First-principles data

## 4-cation-layer free-standing (0001) slab of hexagonal wurtzite ZnO (P63mc), bare, faces named by its polarization as cut
r2SCAN+rVV10 results
remark: this method missed its lab check; the film left that phase as it relaxed, and what it became depends on the search
deviation of the cation interplanar spacing d_1,2 from its bulk value (planes indexed from the surface with positive polarization charge): -9.2 %
deviation of the cation interplanar spacing d_2,3 from its bulk value (planes indexed from the surface with positive polarization charge): -6.4 %
deviation of the cation interplanar spacing d_3,4 from its bulk value (planes indexed from the surface with positive polarization charge): -9.2 %